First-principles data

Q: What does transition-state theory on ωB97M-V//r2SCAN+rVV10 give for H2 adsorbed on HfO2 (amorphous, 6.7 OH/nm²) with the adsorbate from Ru(dmbd)(CO)3 → Ru(dmbd)(CO)2* + CO (1.19 nm² cell, gas at 10 Pa) (remark: not checked against measurements; one patch of a glass that a learned potential made; the precursor's own reaction is doubtful)?
A: The log10 of the equilibrium fractional coverage by the intact molecule, ignoring reactions (250 °C) is -8.1.

Task: estimate the HSE06-D3(BJ)//r2SCAN+rVV10 result for the reaction Ge-H* + Ru(EtCp)2 → Ge-Ru(EtCp)* + EtCpH (Ru(EtCp)2 = bis(ethylcyclopentadienyl)ruthenium) on Si0.5Ge0.5(100)-(2×1), with one H on each dimer atom (1.22 nm² cell) (remark: r2SCAN+rVV10 missed its lab check on barriers; one random arrangement of the alloy).
Answer: activation barrier (from the adsorbed state) 1.92 eV and transition-state energy (relative to the separated reactants) 1.11 eV

Q: What does r2SCAN+rVV10 give for the reaction Ru(CO)3(dmbd·H)* + H2 → RuH(CO)3(dmbd·H)* + H* (with that H on an atom that held the fragment) on amorphous WO3 with 4.1 OH per nm² (a model of tungsten's native oxide), carrying the product of O-H* + Ru(dmbd)(CO)3 → O-Ru(CO)3(dmbd·H)* (1.46 nm² cell) (remark: an unconfirmed saddle; one patch of a glass that a learned potential made)?
A: The H-O distance at the transition state (a bond that the reaction forms) is 2.20 Å, the Ru-H distance at the transition state (a bond that the reaction forms) is 2.69 Å, the H-H distance at the transition state (a bond that the reaction breaks) is 0.75 Å and the lower bound on the transition state's imaginary frequency is 72 cm-1.

Q: What does r2SCAN+rVV10 give for the reaction O-H* + HfCp2Me2 → O-Hf(C5H5)Me2* + CpH (HfCp2Me2 = bis(cyclopentadienyl)dimethylhafnium) on wurtzite CoO(0001) with 5.7 bridging OH per nm² (a model of cobalt's native oxide) (1.40 nm² cell)?
A: The length of the new Hf-O bond in the product is 2.01 Å.

Q: What does transition-state theory on rev-vdW-DF2//r2SCAN+rVV10 (no better than guessing on published processes) give for the initial uptake of tetrakis(tert-butoxo)hafnium with no inhibitor on bare NiAl(110) versus amorphous HfO2 with 6.7 OH per nm² (precursor at 10 Pa) (remark: this method missed its lab check on sticking probabilities; first steps on ideal surfaces, not a film's selectivity; one patch of a glass that a learned potential made; this approach missed its lab check on selectivity; uptake on NiAl(110) may be too high)?
A: The log10 of the uptake rate on NiAl(110) over that on HfO2 (150 °C) is -3.7, the log10 of the uptake rate on NiAl(110) over that on HfO2 (250 °C) is -5.2 and the log10 of the uptake rate on NiAl(110) over that on HfO2 (350 °C) is -5.9.

Q: What does r2SCAN+rVV10 give for the reaction O-H* + MoOCl4 → O-MoCl4(OH)* on hydroxylated rutile SnO2(110), with 4.7 terminal OH and 4.7 bridging OH per nm² (1.29 nm² cell) (remark: this method missed its lab check on barriers; other bonds change too; sensitive to the slab's thickness; the saddle may be that of another motion)?
A: The transition-state energy (relative to the separated reactants) is -0.38 eV.

Q: What does transition-state theory on rev-vdW-DF2//r2SCAN+rVV10 give for the reaction Hf(OtBu)4 → Hf(OtBu)3* + OtBu* (opening one of the surface's Si-N bonds; Hf(OtBu)4 = tetrakis(tert-butoxo)hafnium) on non-crystalline Si3N4 with areal densities of 4.3 F and 4.3 NH per square nanometre (1.16 nm² cell, gas at 10 Pa) (remark: this method missed its lab check on sticking probabilities; a higher saddle may lie on the way; crowded by its periodic images; its edge-sharing tetrahedra may be unusually reactive; one patch of a glass that a learned potential made; the slab has a lower form; with estimated vibrations)?
A: The log10 of the rate constant of the reaction from the adsorbed state in s⁻¹ (250 °C) is 5.3.

Task: estimate the transition-state theory on r2SCAN+rVV10 result for the reaction C4H10O3P* + H2 → BuPO3H2 + H* at a full inhibitor layer of butylphosphonic acid (bound by BuPO3H2 → PC4H10O3* + ½ H2; 5.4 per nm²) on clean Co(0001) (1.47 nm² cell, gas at 10 Pa) (remark: this method missed its lab check on layers' densities and losses; the loss may only thin the layer).
Answer: log10 of the net rate per site in s⁻¹, ignoring competing reactions (150 °C) -7.6, log10 of the net rate per site in s⁻¹, ignoring competing reactions (250 °C) -5.6, log10 of the net rate per site in s⁻¹, ignoring competing reactions (350 °C) -4.3 and log10 of the net rate per site in s⁻¹, ignoring competing reactions (450 °C) -3.3

Q: What does transition-state theory on optB88-vdW//r2SCAN+rVV10 give for the reaction [C4H9S]* + HfCp2Me2 → Me* + [C4H9S]Hf(C5H5)2Me (HfCp2Me2 = bis(cyclopentadienyl)dimethylhafnium) at a full inhibitor layer of butanethiol (bound by BuSH → C4H9S* + ½ H2; 6.1 per nm²), less one molecule per cell, on bare W(110) (1.48 nm² cell, gas at 10 Pa) (remark: not checked against measurements; from a constrained structure, not a true saddle; the reference layer relaxed to a lower form; with estimated vibrations)?
A: The log10 of the rate constant of the reaction from the adsorbed state in s⁻¹ (250 °C) is -37.4.

Task: estimate the r2SCAN+rVV10 result for the reaction [C4H6O2]H* + RuO4 → [C4H6O2]ORuO2(OH)* at a full inhibitor layer of butanoic acid (bound by nPrCOOH → C4H7O2* + ½ H2; 5.6 per nm²) on bare TiN(100) (1.78 nm² cell) (remark: not checked against measurements; an unconfirmed saddle).
Answer: transition-state energy (relative to the separated reactants) 0.10 eV

Q: What does optB88-vdW//r2SCAN+rVV10 give for the reaction [C3H7O]* + Ru(EtCp)2 → EtCp* + [C3H7O]Ru(EtCp) (Ru(EtCp)2 = bis(ethylcyclopentadienyl)ruthenium) at a full inhibitor layer of isopropanol (bound by iPrOH → C3H7O* + ½ H2; 3.4 per nm²), less one molecule per cell, on clean Cu(111) (1.48 nm² cell) (remark: not checked against measurements; a lower path may exist; an inhibitor lifts off the surface, over an unknown barrier; from a constrained structure, not a true saddle; the true top may be higher)?
A: The transition-state energy (relative to the separated reactants) is 2.05 eV and the activation barrier (from the adsorbed state) is 3.19 eV.

Q: What does transition-state theory on optB88-vdW//r2SCAN+rVV10 give for the reaction C2H3O2* + H2O → AcOH + OH* at a full inhibitor layer of acetic acid (bound by AcOH + OH* → C2H3O2* + H2O; 4.1 per nm²) on amorphous MoO3 with 4.1 OH/nm² (model of the native oxide on Mo) (1.46 nm² cell, gas at 10 Pa) (remark: r2SCAN+rVV10 missed its lab check on layers' densities and losses; an upper limit; from a constrained structure, not a true saddle; one patch of a glass that a learned potential made; the loss may only thin the layer; with estimated vibrations)?
A: The log10 of the net rate per site in s⁻¹, ignoring competing reactions (150 °C) is 0.9, the log10 of the net rate per site in s⁻¹, ignoring competing reactions (250 °C) is 1.4, the log10 of the net rate per site in s⁻¹, ignoring competing reactions (350 °C) is 1.7 and the log10 of the net rate per site in s⁻¹, ignoring competing reactions (450 °C) is 1.9.

Task: estimate the transition-state theory on rev-vdW-DF2//r2SCAN+rVV10 result for the reaction AlH3(NMe3) → AlH3* + NMe3 (AlH3(NMe3) = trihydrido(trimethylamine)aluminium) at a full inhibitor layer of (dimethylamino)trimethylsilane (bound by SiMe3(NMe2) + H* → SiC3H9* + C2H7N; 2.8 per nm²), less one molecule per cell, on amorphous SiO2 with 4.1 OH per nm² (1.45 nm² cell, gas at 10 Pa) (remark: not checked against measurements; from a constrained structure, not a true saddle; one patch of a glass that a learned potential made; the products lie above the transition state; the slab has a lower form; with estimated vibrations).
Answer: log10 of the net rate per site in s⁻¹, ignoring competing reactions (150 °C) -1.3, log10 of the net rate per site in s⁻¹, ignoring competing reactions (250 °C) -0.4 and log10 of the net rate per site in s⁻¹, ignoring competing reactions (350 °C) 0.1

Task: estimate the transition-state theory on r2SCAN+rVV10 result for the reaction N-H* + HfCl4 → N-HfCl3* + HCl at a full inhibitor layer of butanethiol (bound by BuSH + NH2* → C4H9S* + NH3; 3.4 per nm²), less one molecule per cell, on Si(100)-(2×1), with one NH2 and one H on each dimer, and every NH2 on the same side of the row (1.18 nm² cell, gas at 10 Pa) (remark: not checked against measurements; from a constrained structure, not a true saddle; with estimated vibrations).
Answer: Arrhenius activation energy of the reaction from the adsorbed state (250 °C) 1.55 eV, log10 of the prefactor of the reaction from the adsorbed state in s⁻¹ (250 °C) 14.3, log10 of the rate constant of the reaction from the adsorbed state in s⁻¹ (250 °C) -0.7, log10 of the reverse rate constant in s⁻¹ (250 °C) 10.9 and log10 of the reaction probability per collision (250 °C) -5.4

Task: estimate the r2SCAN+rVV10 result for the reaction Ru(tmm)(CO)3 → Ru(tmm)(CO)2* + CO* (Ru(tmm)(CO)3 = tricarbonyl(trimethylenemethane)ruthenium) at a full inhibitor layer of phenylphosphonic acid (bound by PhPO3H2 → PC6H6O3* + ½ H2; 1.9 per nm²) on clean Ru(0001) (1.57 nm² cell) (remark: not checked against measurements; the inhibitors move aside, over an unknown barrier).
Answer: reaction energy (from the separated reactants to the adsorbed products) -0.87 eV

Task: estimate the transition-state theory on optB88-vdW//r2SCAN+rVV10 (no better than guessing on published processes) result for the initial uptake of MoOCl4 with no inhibitor on clean platinum (111) versus OH-terminated amorphous SiO2 (4.1 OH/nm²) (precursor at 10 Pa) (remark: r2SCAN+rVV10 missed its lab check on sticking probabilities; first steps on ideal surfaces, not a film's selectivity; one patch of a glass that a learned potential made; the slab has a lower form; this approach missed its lab check on selectivity; uptake on Pt(111) may be too high).
Answer: log10 of the uptake rate on Pt(111) over that on SiO2 (250 °C) 1.1

Task: estimate the rev-vdW-DF2//r2SCAN+rVV10 result for the reaction HfCp(NMe2)3 → Hf(NMe2)3* + C5H5* (HfCp(NMe2)3 = (cyclopentadienyl)tris(dimethylamido)hafnium) on clean Pt(111) (1.07 nm² cell) (remark: not checked against measurements; its electronic state is in doubt).
Answer: reaction energy (from the separated reactants to the adsorbed products, with the surface annealed) -3.48 eV

Q: What does optB88-vdW//r2SCAN+rVV10 give for the reaction SiH3Cl → SiH3* + Cl* (with one of the surface's OH pulled off it and onto the Si in the product's settled form, so that the unit has no bond to the surface) on a-Al2O3 slab with 7.2 surface OH per nm² (1.11 nm² cell) (remark: r2SCAN+rVV10 missed its lab check on barriers; a lower path may exist; one patch of a glass that a learned potential made; the slab has a lower form)?
A: The transition-state energy (relative to the separated reactants) is 0.21 eV.

Q: What does transition-state theory on rev-vdW-DF2//r2SCAN+rVV10 give for the reaction N-H* + SiMe3(NMe2) → N-SiMe3* + HNMe2 (SiMe3(NMe2) = (dimethylamino)trimethylsilane) on θ-TaN(0001) with every next-layer N site taken by NH (0.89 nm² cell, gas at 10 Pa) (remark: this method missed its lab check on sticking probabilities; a structure isn't fully relaxed; its electronic state is in doubt)?
A: The log10 of the net rate per site in s⁻¹, ignoring competing reactions (150 °C) is -32.6, the log10 of the net rate per site in s⁻¹, ignoring competing reactions (250 °C) is -27.1, the log10 of the net rate per site in s⁻¹, ignoring competing reactions (350 °C) is -23.3 and the log10 of the net rate per site in s⁻¹, ignoring competing reactions (450 °C) is -20.6.

Task: estimate the transition-state theory on r2SCAN+rVV10 result for the reaction N-H* + MoCl5 → N-MoCl4* + HCl on amorphous Si2N2O with 1.7 NH2, 3.4 OH and 3.4 NH per nm² (1.18 nm² cell, gas at 10 Pa) (remark: this method missed its lab check on sticking probabilities; its edge-sharing tetrahedra may be unusually reactive; one patch of a glass that a learned potential made; the adsorbed by-product has given its proton to another atom; the slab has a lower form; with estimated vibrations).
Answer: log10 of the reverse rate constant in s⁻¹ (250 °C) 2.4

Task: estimate the optB88-vdW//r2SCAN+rVV10 result for the reaction Ru(chd)(CO)2* + H2 → Ru(chd)(CO)2(H2) (which leaves the surface) on hydroxylated monoclinic ZrO2(-111), with 4.5 bridging OH per nm², carrying the product of Ru(chd)(CO)3 → Ru(chd)(CO)2* + CO (1.33 nm² cell) (remark: not checked against measurements).
Answer: activation barrier (from the adsorbed state) 0.75 eV, transition-state energy (relative to the separated reactants) 0.61 eV, reaction energy (from the separated reactants to the adsorbed products) 0.24 eV, reaction energy (from the separated reactants to the separated products) 0.99 eV and desorption energy of the gaseous product 0.75 eV

Task: estimate the optB88-vdW//r2SCAN+rVV10 result for the reaction C5H14NSi* → CH2* + C4H12NSi* at a full inhibitor layer of (dimethylamino)trimethylsilane (bound by SiMe3(NMe2) → SiC5H14N* + ½ H2; 2.0 per nm²) on bare Rh(111) (0.99 nm² cell) (remark: r2SCAN+rVV10 missed its lab check on layers' densities and losses; its electronic state is in doubt; r2SCAN+rVV10's magnetism here may be an artefact).
Answer: activation barrier 0.30 eV

Task: estimate the HSE06-D3(BJ)//r2SCAN+rVV10 result for tetrakis(dimethylamido)titanium adsorbed on a full inhibitor layer of acetylacetone (enol) (bound by Hacac + OH* → C5H7O2* + H2O; 2.0 per nm²), less one molecule per cell, on a-TiO2 slab with 4.1 surface OH per nm² (1.46 nm² cell) (remark: not checked against measurements; one patch of a glass that a learned potential made).
Answer: molecular adsorption energy (negative if bound) -1.06 eV

Task: estimate the transition-state theory on r2SCAN+rVV10 result for the reaction C2H5O* → C2H4 + OH* at a full inhibitor layer of ethanol (bound by EtOH → C2H5O* + ½ H2; 5.9 per nm²) on bare Mo(110) (1.54 nm² cell) (remark: this method missed its lab check on layers' densities and losses; the reference surface relaxed to a lower form; with estimated vibrations).
Answer: log10 of the prefactor of the forward reaction in s⁻¹ (250 °C) 13.3 and log10 of the rate constant of the forward reaction in s⁻¹ (250 °C) 4.9